Calculated properties

DFT (r2SCAN) predicts that MnCo3Ga4 (space group P4/mmm) has a stiffness matrix element C11 of 200 GPa, a stiffness matrix element C12 of 119 GPa, a stiffness matrix element C13 of 121 GPa, a stiffness matrix element C33 of 198 GPa, a stiffness matrix element C44 of 104 GPa and a stiffness matrix element C66 of 114 GPa.
r²SCAN+rVV10 shifted to the HSE06 gap predicts that (NH4)2CuF4·2H2O (space group C2/c) has a photon energy at which the direct absorption coefficient reaches 1 μm⁻¹ of 4.97 eV, a calculated absorption onset relative to the band gap of 0.00 eV, a photon energy at which the direct absorption coefficient reaches 10 μm⁻¹ of 5.95 eV, an α_direct at λ = 589 nm of 0.00 per μm and a η_max of an ideal 0.5 μm thick solar cell (direct transitions only) of 0.0 %.